DFT results

substitutional tantalum on the tungsten sublattice of an unsupported 2H-WS₂ monolayer at 2% tensile biaxial strain
functional: HSE06
remark: such sites, shapes and spins missed their lab check
net spin polarization N_↑ − N_↓ in the +1 charge state: 0.0 μ_B
d_min(Ta–S) in charge state +1: 2.45 Å
q_Bader(Ta), charge state +1: 1.90 e
net spin polarization N_↑ − N_↓ in the 0 charge state: 1 μ_B
d_min(Ta–S) in charge state 0: 2.46 Å
q_Bader(Ta), charge state 0: 1.89 e

Sc on Hf's site near the interface of monoclinic HfO2(001) on amorphous SiO2, 1.1 Å into the monoclinic HfO₂ layer from interface 2, 7-fold coordinated by O
functional: HSE06
remark: one site in one model
total spin magnetisation in charge state -1: 0.00 μ_B
shortest bond length of the Sc atom, to O, charge state -1: 1.919 Å
partial charge of the scandium atom from intrinsic atomic orbitals, charge state -1: 1.40 e

P on Si's site with added H near the interface of nitrided SiO2 on the polar faces of 4H-SiC, nitrided SiO₂/4H-SiC interface 1 (Si face, (0001)), 3.3 Å into the 4H-SiC
functional: HSE06
remark: one site in one model; the passivant doesn't stay bonded at the defect; its depth differs with its charge
total spin magnetisation in charge state +2: 0.00 μ_B

Ge dangling bond (backed by three Si) with added OH near the interface of SiO2 on relaxed Si0.75Ge0.25(001), d_int = 0.6 Å (in Si₀.₇₅Ge₀.₂₅, from interface #2)
functional: HSE06
remark: one site in one model; the passivant doesn't stay bonded at the defect; the defect moves or rebonds away from this site; its rebonding leaves an atom further out short of a bond; its depth differs with its charge
total spin magnetisation in charge state -2: 0.00 μ_B

O dangling bond (backed by one Al) with added H near the interface of amorphous Al2O3 on monolayer MoS2, 0.3 Å into the a-Al₂O₃ from interface 2
functional: HSE06+D3(BJ)
remark: one site in one model
total spin magnetisation in charge state 0: 0.00 μ_B

a Ga dangling bond (backed by three N) with Mg in place of the Ga near the interface of Si3N4 on the polar faces of Al0.25Ga0.75N, 0.6 Å into the Al0.25Ga0.75N from interface 1, the metal face, (0001), of Al0.25Ga0.75N against Si3N4
functional: HSE06
remark: one site in one model
total spin magnetisation in charge state 0: 0.00 μ_B
shortest bond length of the Mg atom, to N, charge state 0: 1.989 Å
partial charge of the magnesium atom from intrinsic atomic orbitals, charge state 0: 1.63 e

interstitial O near the a-SiO₂/a-InGaZnO₄ interface in structure model 2, 1.1 Å deep in the a-SiO₂ layer measured from interface 2, with bonds to 1 In and 1 O when charged +1, and to 3 In when charged -2
functional: HSE06
remark: one site in one model; its depth differs with its charge
total spin magnetisation in charge state +1: 1 μ_B
nearest-neighbor distance of the O atom, to O, charge state +1: 1.319 Å
partial charge of the oxygen atom from intrinsic atomic orbitals, charge state +1: -0.19 e
largest Hirshfeld atomic magnetic moment, on O, in charge state +1: 0.52 μ_B

an N vacancy with added 2 H near the interface of Al2SiO5 on GaN(0001), 1.5 Å into the GaN from interface 1, the Ga face, (0001), of GaN against Al2SiO5
functional: HSE06
remark: one site in one model; the passivant doesn't stay bonded at the defect; the defect moves or rebonds away from this site
total spin magnetisation in charge state +5: 0.00 μ_B

C on N's site with added H near the interface of Al2O3 on GaN(0001), 1.5 Å deep in GaN, interface 1, Ga-face (0001) GaN/Al₂O₃
functional: HSE06
remark: one site in one model; its depth differs with its charge
total spin magnetisation in charge state +1: 1 μ_B
largest Hirshfeld atomic magnetic moment, on C, in charge state +1: 0.43 μ_B

near-interface oxygen vacancy in a-La₂O₃/a-HfO₂, at a depth of 5.4 Å in amorphous HfO₂ from interface 1, 3-fold coordinated by Hf
functional: HSE06
remark: one site in one model
total spin magnetisation in charge state 0: 0.00 μ_B
smallest Hf-Hf interatomic distance across the vacant site (charge state 0): 3.12 Å

As vacancy near the Al₂O₃/In-terminated InAs(001) interface, 5.1 Å into the InAs from interface 1, the upper cation-terminated (001) face of InAs against Al₂O₃, site bonded to 4 In
functional: HSE06
remark: one site in one model; the defect moves or rebonds away from this site
total spin magnetisation in charge state -3: 0.00 μ_B
smallest In-In interatomic distance across the vacant site (charge state -3): 2.82 Å

interfacial As-vacancy–F complex in the coherently strained In₀.₅Ga₀.₅As/InP(001) heterostructure, d_int = 0.8 Å (in In₀.₅Ga₀.₅As, from interface #1)
functional: HSE06
remark: one site in one model
total spin magnetisation in charge state +2: 0.00 μ_B
shortest bond length of the F atom, to In, charge state +2: 2.226 Å
partial charge of the fluorine atom from intrinsic atomic orbitals, charge state +2: -0.56 e

one Se atom on suspended monolayer hexagonal BN with a tetravacancy of one N and its three bonded neighbours, permeation TS
functional: r2SCAN+rVV10
remark: bonds of the sheet break open; the top is no saddle, but the path's highest minimum
magnetic moment from the integrated net spin density: 0.00 μ_B
largest counter-aligned local moment, magnitude within its PAW sphere: 0.54 μ_B
largest absolute atomic moment inside the PAW augmentation sphere: 0.55 μ_B

vacant oxygen site near the boundary between amorphous SiO₂ and the (2̄01) face of β-phase Ga₂O₃, at a depth of 5.8 Å in amorphous SiO₂ from interface 2, 2-fold coordinated by Si
functional: HSE06
remark: one site in one model
total spin magnetisation in charge state +1: 1 μ_B
smallest Si-Si interatomic distance across the vacant site (charge state +1): 5.24 Å
largest Hirshfeld atomic magnetic moment, on Si, in charge state +1: 0.70 μ_B

Si monovacancy in the vicinity of the Si₀.₅Ge₀.₅(001)/SiO₂ interface with Si₀.₅Ge₀.₅ biaxially strained to the Si lattice parameter, 0.6 Å from interface 1 in a-SiO₂, coordinated by 1 Ge, 2 O and 1 Si
functional: HSE06
remark: one site in one model; its rebonding leaves an atom further out short of a bond
total spin magnetisation in charge state 0: 0.00 μ_B
shortest Si-Ge distance across the vacancy in charge state 0: 2.42 Å

a Ga dangling bond (backed by three N) with added Br near the interface of Si3N4 on the polar faces of GaN, 0.6 Å into the GaN from interface 1, the Ga face, (0001), of GaN against Si3N4
functional: HSE06
remark: one site in one model; the passivant also bonds to other atoms
total spin magnetisation in charge state +1: 1 μ_B
shortest bond length of the Br atom, to Ga, charge state +1: 2.289 Å
partial charge of the bromine atom from intrinsic atomic orbitals, charge state +1: -0.02 e
largest Hirshfeld atomic magnetic moment, on N, in charge state +1: 0.63 μ_B

N_O-F complex near the a-Al₂O₃/a-InGaZnO₄ interface, 2.5 Å into the a-InGaZnO₄ from interface 1
functional: HSE06
remark: one site in one model
total spin magnetisation in charge state +3: 1 μ_B
largest Hirshfeld atomic magnetic moment, on N, in charge state +3: 0.51 μ_B

O interstitial near the interfaces of Hf₀.₅Zr₀.₅O₂ on SiO₂ on Si(001), d = 0.9 Å into a-SiO₂ from interface #1, Si(001) (upper face)/SiO₂, CN = 2 (to Si) for q = +1, CN = 2 (to Si) for q = -2
functional: HSE06
remark: one site in one model; the defect moves or rebonds away from this site; its depth differs with its charge
total spin magnetisation in charge state -2: 0.00 μ_B
shortest bond length of the O atom, to Si, charge state -2: 1.585 Å
partial charge of the oxygen atom from intrinsic atomic orbitals, charge state -2: -0.92 e

O vacancy with 2 N in place of 2 O beside it near the interface of amorphous Al2O3 on β-Ga2O3(-201), 1.1 Å on the β-Ga₂O₃ side of interface 1
functional: HSE06
remark: one site in one model; involves a charge at which two N have bonded as N2 or its anion; the defect moves or rebonds away from this site
total spin magnetisation in charge state +3: 1 μ_B
largest Hirshfeld atomic magnetic moment, on N, in charge state +3: 0.52 μ_B

single Y impurity in hydrogenated a-SiC with 42% H, total charge +1, sample mean over the set of cells
functional: r²SCAN
remark: the glass is a bond-switching model
net spin moment at the initial site of the migration path: 0.0 μ_B
distance between Y and the closest neighboring atom in the initial configuration for migration: 2.03 Å
strain energy of the glass in the initial state of migration: 4.14 eV

one C atom on free-standing monolayer 1H-MoS₂ with two S vacancies, one in each face and as close as they can be, permeation TS
functional: r2SCAN+rVV10
magnetic moment from the integrated net spin density: 0.00 μ_B

carbon interstitial (C_i) in the vicinity of the Al₂O₃–4H-SiC(0001) interface, 1.0 Å into the amorphous Al2O3 from interface 1, the Si face, (0001), of 4H-SiC against Al2O3, bonded to 1 O + 1 Si at charge +2, bonded to 1 Al + 1 H + 1 O + 1 Si at charge -2
functional: HSE06
remark: one site in one model
total spin magnetisation in charge state 0: 0.00 μ_B
shortest bond length of the C atom, to O, charge state 0: 1.250 Å
partial charge of the carbon atom from intrinsic atomic orbitals, charge state 0: -0.12 e

system of one N atom and an unsupported 1H-WS₂ monolayer with one vacant S site in its upper face, permeation TS
functional: HSE06-D3(BJ) on r2SCAN+rVV10 geometries
remark: a lower path may be missing
magnetic moment from the integrated net spin density: 1 μ_B
largest counter-aligned local moment, magnitude within its PAW sphere: 0.09 μ_B
largest absolute atomic moment inside the PAW augmentation sphere: 0.52 μ_B
computed Γ-point energy gap Eg in a supercell with 80 sheet atoms: 1.05 eV

one B atom on free-standing monolayer h-BN with a four-atom hole (one B and its three neighbours), landing-site geometry
functional: HSE06-D3(BJ) on r2SCAN+rVV10 geometries
remark: bonds of the sheet break open
magnetic moment from the integrated net spin density: 1 μ_B
computed Γ-point energy gap Eg in a supercell with 68 sheet atoms: 2.67 eV